DFT results

r2SCAN run on LaVB4 (P6/mmm) finished: mean net atomic charge of La from Bader analysis = 1.00 e, mean net atomic charge of V from Bader analysis = 1.40 e, mean net atomic charge of B from Bader analysis = -0.60 e